- free pair of neutral niobium and indium atoms, lowest electronic state found, classical scattering by the repulsive part of the potential, by centre-of-mass energy: scalar-relativistic MP2 (remark: not checked against measurements; less sure, as one determinant describes the pair poorly) diffusion cross-section Q⁽¹⁾ at E = 100 eV 5.23 Å², diffusion cross-section Q⁽¹⁾ at E = 300 eV 3.27 Å², diffusion cross-section Q⁽¹⁾ at E = 1000 eV 1.84 Å², diffusion cross-section Q⁽¹⁾ at E = 3000 eV 0.996 Å²
- free pair of neutral neon and arsenic atoms, lowest electronic state found, classical scattering by the repulsive part of the potential, by centre-of-mass energy: scalar-relativistic MP2 (remark: not checked against measurements) diffusion cross-section Q⁽¹⁾ at E = 100 eV 2.74 Å², diffusion cross-section Q⁽¹⁾ at E = 300 eV 1.65 Å², diffusion cross-section Q⁽¹⁾ at E = 1000 eV 0.788 Å², diffusion cross-section Q⁽¹⁾ at E = 3000 eV 0.357 Å²
- free pair of neutral sodium and barium atoms, lowest electronic state found, classical scattering by the repulsive part of the potential, by centre-of-mass energy: scalar-relativistic Hartree-Fock (remark: not checked against measurements) diffusion cross-section Q⁽¹⁾ at E = 100 eV 4.07 Å², diffusion cross-section Q⁽¹⁾ at E = 300 eV 2.28 Å², diffusion cross-section Q⁽¹⁾ at E = 1000 eV 1.14 Å², diffusion cross-section Q⁽¹⁾ at E = 3000 eV 0.531 Å²
- free pair of neutral nitrogen and thallium atoms, lowest electronic state found, classical scattering by the repulsive part of the potential, by centre-of-mass energy: scalar-relativistic LDA (remark: not checked against measurements) diffusion cross-section Q⁽¹⁾ at E = 100 eV 3.01 Å², diffusion cross-section Q⁽¹⁾ at E = 300 eV 1.82 Å², diffusion cross-section Q⁽¹⁾ at E = 1000 eV 0.937 Å², diffusion cross-section Q⁽¹⁾ at E = 3000 eV 0.446 Å²
- free pair of neutral calcium and gold atoms, lowest electronic state found, classical scattering by the repulsive part of the potential, by centre-of-mass energy: scalar-relativistic MP2 (remark: not checked against measurements) diffusion cross-section Q⁽¹⁾ at E = 100 eV 4.42 Å²
- free pair of neutral beryllium and neon atoms, lowest electronic state found, classical scattering by the repulsive part of the potential, by centre-of-mass energy: scalar-relativistic Hartree-Fock (remark: not checked against measurements) diffusion cross-section Q⁽¹⁾ at E = 100 eV 1.25 Å², diffusion cross-section Q⁽¹⁾ at E = 300 eV 0.611 Å², diffusion cross-section Q⁽¹⁾ at E = 1000 eV 0.199 Å², diffusion cross-section Q⁽¹⁾ at E = 3000 eV 0.0628 Å²
- free pair of neutral lithium and antimony atoms, lowest electronic state found, classical scattering by the repulsive part of the potential, by centre-of-mass energy: scalar-relativistic CCSD(T) (remark: not checked against measurements) diffusion cross-section Q⁽¹⁾ at E = 100 eV 2.23 Å², diffusion cross-section Q⁽¹⁾ at E = 300 eV 1.18 Å², diffusion cross-section Q⁽¹⁾ at E = 1000 eV 0.490 Å², diffusion cross-section Q⁽¹⁾ at E = 3000 eV 0.196 Å²
- free pair of neutral sulfur and tungsten atoms, lowest electronic state found, classical scattering by the repulsive part of the potential, by centre-of-mass energy: scalar-relativistic Hartree-Fock (remark: not checked against measurements) diffusion cross-section Q⁽¹⁾ at E = 100 eV 4.16 Å², diffusion cross-section Q⁽¹⁾ at E = 300 eV 2.55 Å², diffusion cross-section Q⁽¹⁾ at E = 1000 eV 1.33 Å², diffusion cross-section Q⁽¹⁾ at E = 3000 eV 0.684 Å²
- free pair of neutral calcium and vanadium atoms, lowest electronic state found, classical scattering by the repulsive part of the potential, by centre-of-mass energy: scalar-relativistic MP2 (remark: not checked against measurements; less sure, as one determinant describes the pair poorly; far from CCSD(T), as second order isn't enough) diffusion cross-section Q⁽¹⁾ at E = 100 eV 3.21 Å², diffusion cross-section Q⁽¹⁾ at E = 300 eV 1.87 Å², diffusion cross-section Q⁽¹⁾ at E = 1000 eV 0.966 Å², diffusion cross-section Q⁽¹⁾ at E = 3000 eV 0.451 Å²
- free pair of neutral oxygen and lanthanum atoms, lowest electronic state found, classical scattering by the repulsive part of the potential, by centre-of-mass energy: scalar-relativistic CCSD(T) (remark: not checked against measurements; a point of its curve is missing) diffusion cross-section Q⁽¹⁾ at E = 1000 eV 0.936 Å²
- free pair of neutral carbon and germanium atoms, lowest electronic state found, classical scattering by the repulsive part of the potential, by centre-of-mass energy: scalar-relativistic ωB97M-V (remark: not checked against measurements) diffusion cross-section Q⁽¹⁾ at E = 100 eV 2.15 Å², diffusion cross-section Q⁽¹⁾ at E = 300 eV 1.18 Å², diffusion cross-section Q⁽¹⁾ at E = 1000 eV 0.559 Å², diffusion cross-section Q⁽¹⁾ at E = 3000 eV 0.234 Å²
- free pair of neutral helium and calcium atoms, lowest electronic state found, classical scattering by the repulsive part of the potential, by centre-of-mass energy: scalar-relativistic r²SCAN (remark: not checked against measurements) diffusion cross-section Q⁽¹⁾ at E = 100 eV 1.32 Å², diffusion cross-section Q⁽¹⁾ at E = 300 eV 0.585 Å², diffusion cross-section Q⁽¹⁾ at E = 1000 eV 0.207 Å², diffusion cross-section Q⁽¹⁾ at E = 3000 eV 0.0619 Å²
- free pair of neutral titanium and zirconium atoms, lowest electronic state found, classical scattering by the repulsive part of the potential, by centre-of-mass energy: scalar-relativistic MP2 (remark: not checked against measurements; less sure, as one determinant describes the pair poorly; far from CCSD(T), as second order isn't enough) diffusion cross-section Q⁽¹⁾ at E = 100 eV 3.83 Å², diffusion cross-section Q⁽¹⁾ at E = 300 eV 2.43 Å², diffusion cross-section Q⁽¹⁾ at E = 1000 eV 1.31 Å², diffusion cross-section Q⁽¹⁾ at E = 3000 eV 0.647 Å²
- free pair of neutral lithium and hafnium atoms, lowest electronic state found, classical scattering by the repulsive part of the potential, by centre-of-mass energy: scalar-relativistic Hartree-Fock (remark: not checked against measurements) diffusion cross-section Q⁽¹⁾ at E = 100 eV 2.18 Å², diffusion cross-section Q⁽¹⁾ at E = 300 eV 1.14 Å², diffusion cross-section Q⁽¹⁾ at E = 1000 eV 0.507 Å², diffusion cross-section Q⁽¹⁾ at E = 3000 eV 0.214 Å²
- free pair of neutral helium and oxygen atoms, lowest electronic state found, classical scattering by the repulsive part of the potential, by centre-of-mass energy: scalar-relativistic r²SCAN (remark: not checked against measurements) diffusion cross-section Q⁽¹⁾ at E = 100 eV 0.545 Å², diffusion cross-section Q⁽¹⁾ at E = 300 eV 0.257 Å², diffusion cross-section Q⁽¹⁾ at E = 1000 eV 0.0831 Å², diffusion cross-section Q⁽¹⁾ at E = 3000 eV 0.0214 Å²
- free pair of neutral fluorine and mercury atoms, lowest electronic state found, classical scattering by the repulsive part of the potential, by centre-of-mass energy: scalar-relativistic CCSD(T) (remark: not checked against measurements) diffusion cross-section Q⁽¹⁾ at E = 100 eV 3.38 Å², diffusion cross-section Q⁽¹⁾ at E = 300 eV 2.06 Å², diffusion cross-section Q⁽¹⁾ at E = 1000 eV 1.06 Å², diffusion cross-section Q⁽¹⁾ at E = 3000 eV 0.520 Å²
- free pair of neutral calcium and rubidium atoms, lowest electronic state found, classical scattering by the repulsive part of the potential, by centre-of-mass energy: scalar-relativistic Hartree-Fock (remark: not checked against measurements) diffusion cross-section Q⁽¹⁾ at E = 100 eV 4.70 Å², diffusion cross-section Q⁽¹⁾ at E = 300 eV 2.62 Å², diffusion cross-section Q⁽¹⁾ at E = 1000 eV 1.25 Å², diffusion cross-section Q⁽¹⁾ at E = 3000 eV 0.597 Å²
- free pair of neutral fluorine and lead atoms, lowest electronic state found, classical scattering by the repulsive part of the potential, by centre-of-mass energy: scalar-relativistic ωB97M-V (remark: not checked against measurements) diffusion cross-section Q⁽¹⁾ at E = 100 eV 3.52 Å², diffusion cross-section Q⁽¹⁾ at E = 300 eV 2.14 Å², diffusion cross-section Q⁽¹⁾ at E = 1000 eV 1.10 Å², diffusion cross-section Q⁽¹⁾ at E = 3000 eV 0.535 Å²
- free pair of neutral lithium and platinum atoms, lowest electronic state found, classical scattering by the repulsive part of the potential, by centre-of-mass energy: scalar-relativistic Hartree-Fock (remark: not checked against measurements) diffusion cross-section Q⁽¹⁾ at E = 100 eV 2.11 Å², diffusion cross-section Q⁽¹⁾ at E = 300 eV 1.16 Å², diffusion cross-section Q⁽¹⁾ at E = 1000 eV 0.534 Å², diffusion cross-section Q⁽¹⁾ at E = 3000 eV 0.227 Å²
- free pair of neutral sulfur and cadmium atoms, lowest electronic state found, classical scattering by the repulsive part of the potential, by centre-of-mass energy: scalar-relativistic Hartree-Fock (remark: not checked against measurements) diffusion cross-section Q⁽¹⁾ at E = 100 eV 3.92 Å², diffusion cross-section Q⁽¹⁾ at E = 300 eV 2.39 Å², diffusion cross-section Q⁽¹⁾ at E = 1000 eV 1.28 Å², diffusion cross-section Q⁽¹⁾ at E = 3000 eV 0.616 Å²
- free pair of neutral nitrogen and lanthanum atoms, lowest electronic state found, classical scattering by the repulsive part of the potential, by centre-of-mass energy: scalar-relativistic CCSD(T) (remark: not checked against measurements) diffusion cross-section Q⁽¹⁾ at E = 100 eV 2.99 Å², diffusion cross-section Q⁽¹⁾ at E = 300 eV 1.82 Å², diffusion cross-section Q⁽¹⁾ at E = 1000 eV 0.871 Å², diffusion cross-section Q⁽¹⁾ at E = 3000 eV 0.394 Å²
- free pair of neutral arsenic and ruthenium atoms, lowest electronic state found, classical scattering by the repulsive part of the potential, by centre-of-mass energy: scalar-relativistic PBE0 (remark: not checked against measurements) diffusion cross-section Q⁽¹⁾ at E = 100 eV 4.38 Å², diffusion cross-section Q⁽¹⁾ at E = 300 eV 2.82 Å², diffusion cross-section Q⁽¹⁾ at E = 1000 eV 1.52 Å², diffusion cross-section Q⁽¹⁾ at E = 3000 eV 0.816 Å²
- free pair of neutral mercury and bismuth atoms, lowest electronic state found, classical scattering by the repulsive part of the potential, by centre-of-mass energy: scalar-relativistic ωB97M-V (remark: not checked against measurements) diffusion cross-section Q⁽¹⁾ at E = 100 eV 6.33 Å², diffusion cross-section Q⁽¹⁾ at E = 300 eV 4.25 Å², diffusion cross-section Q⁽¹⁾ at E = 1000 eV 2.52 Å², diffusion cross-section Q⁽¹⁾ at E = 3000 eV 1.44 Å²
- free pair of neutral sulfur and rubidium atoms, lowest electronic state found, classical scattering by the repulsive part of the potential, by centre-of-mass energy: scalar-relativistic Hartree-Fock (remark: not checked against measurements) diffusion cross-section Q⁽¹⁾ at E = 100 eV 4.14 Å², diffusion cross-section Q⁽¹⁾ at E = 300 eV 2.41 Å², diffusion cross-section Q⁽¹⁾ at E = 1000 eV 1.13 Å², diffusion cross-section Q⁽¹⁾ at E = 3000 eV 0.535 Å²
- an isolated pair of neutral Ga and Ir atoms, lowest electronic state found, classical scattering by the repulsive part of the potential, by centre-of-mass energy: scalar-relativistic Hartree-Fock (remark: not checked against measurements) diffusion cross-section Q⁽¹⁾ at E = 100 eV 4.63 Å², diffusion cross-section Q⁽¹⁾ at E = 300 eV 2.96 Å², diffusion cross-section Q⁽¹⁾ at E = 1000 eV 1.67 Å², diffusion cross-section Q⁽¹⁾ at E = 3000 eV 0.944 Å²
- free pair of neutral arsenic and niobium atoms, lowest electronic state found, classical scattering by the repulsive part of the potential, by centre-of-mass energy: scalar-relativistic LDA (remark: not checked against measurements) diffusion cross-section Q⁽¹⁾ at E = 100 eV 4.43 Å², diffusion cross-section Q⁽¹⁾ at E = 300 eV 2.76 Å², diffusion cross-section Q⁽¹⁾ at E = 1000 eV 1.48 Å², diffusion cross-section Q⁽¹⁾ at E = 3000 eV 0.794 Å²
- free pair of neutral sulfur and niobium atoms, lowest electronic state found, classical scattering by the repulsive part of the potential, by centre-of-mass energy: scalar-relativistic r²SCAN (remark: not checked against measurements) diffusion cross-section Q⁽¹⁾ at E = 100 eV 3.89 Å², diffusion cross-section Q⁽¹⁾ at E = 300 eV 2.37 Å², diffusion cross-section Q⁽¹⁾ at E = 1000 eV 1.17 Å², diffusion cross-section Q⁽¹⁾ at E = 3000 eV 0.562 Å²
- H + H system (two neutral atoms in free space), lowest electronic state found, classical scattering by the repulsive part of the potential, by centre-of-mass energy: scalar-relativistic PBE0 (remark: not checked against measurements) diffusion cross-section Q⁽¹⁾ at E = 100 eV 0.0539 Å²
- free pair of neutral magnesium and sulfur atoms, lowest electronic state found, classical scattering by the repulsive part of the potential, by centre-of-mass energy: scalar-relativistic MP2 (remark: not checked against measurements) diffusion cross-section Q⁽¹⁾ at E = 100 eV 2.67 Å², diffusion cross-section Q⁽¹⁾ at E = 300 eV 1.43 Å², diffusion cross-section Q⁽¹⁾ at E = 1000 eV 0.663 Å², diffusion cross-section Q⁽¹⁾ at E = 3000 eV 0.263 Å²
- free pair of neutral fluorine and bromine atoms, lowest electronic state found, classical scattering by the repulsive part of the potential, by centre-of-mass energy: scalar-relativistic MP2 (remark: not checked against measurements) diffusion cross-section Q⁽¹⁾ at E = 100 eV 2.60 Å², diffusion cross-section Q⁽¹⁾ at E = 300 eV 1.61 Å², diffusion cross-section Q⁽¹⁾ at E = 1000 eV 0.774 Å², diffusion cross-section Q⁽¹⁾ at E = 3000 eV 0.347 Å²
- free pair of neutral magnesium and cesium atoms, lowest electronic state found, classical scattering by the repulsive part of the potential, by centre-of-mass energy: scalar-relativistic CCSD(T) (remark: not checked against measurements) diffusion cross-section Q⁽¹⁾ at E = 100 eV 4.36 Å², diffusion cross-section Q⁽¹⁾ at E = 300 eV 2.41 Å², diffusion cross-section Q⁽¹⁾ at E = 1000 eV 1.20 Å², diffusion cross-section Q⁽¹⁾ at E = 3000 eV 0.558 Å²
- an isolated pair of neutral Br and I atoms, lowest electronic state found, classical scattering by the repulsive part of the potential, by centre-of-mass energy: scalar-relativistic r²SCAN (remark: not checked against measurements) diffusion cross-section Q⁽¹⁾ at E = 100 eV 5.35 Å², diffusion cross-section Q⁽¹⁾ at E = 300 eV 3.31 Å², diffusion cross-section Q⁽¹⁾ at E = 1000 eV 1.81 Å², diffusion cross-section Q⁽¹⁾ at E = 3000 eV 0.944 Å²